Task: estimate the PBEsol on r²SCAN geometries result for Si-site Se at a (110) planar stacking fault (SF) in tungsten silicide in I4/mmm (1/4[1-11] translation across the fault plane) (remark: not checked against measurements).
Answer: segregation energy (on the site nearest the fault plane, negative if bound) 0.428 eV and segregation energy (on the lowest site near the fault, negative if bound) 0.052 eV